r²SCAN+U run on CaFeO6Te (space group #149) finished: theoretical smallest direct band-gap energy Eg,dir = 0.63 eV, theoretical band gap with SOC = 0.49 eV